Computed values

## BaPt3 (space group R-3m)
DFT-PBEsol results
remark: without LO-TO splitting
highest phonon wavenumber at q = 0 (without LO–TO splitting): 170 1/cm

## FrAlPo2 (space group C2/c)
PET-MAD-S 1.6 (machine-learned potential) results
remark: doubtful: it relaxed to a cell whose proportions differ from the given one's by over 8%; without LO-TO splitting
highest phonon wavenumber at q = 0 (without LO–TO splitting): 321 1/cm